Simulation summary

formula, space group, method, net magnetic moment [μB per atom]
PbO2, Pnma, r²SCAN+rVV10, 0.00
marcasite-type MnSb2, Pnnm, r²SCAN+rVV10, 0.00
Ta2Os3Si, P63/mmc, r2SCAN meta-GGA, 0.00
CsMnHfAsS2, Cmcm, HSE06 hybrid DFT, 0.00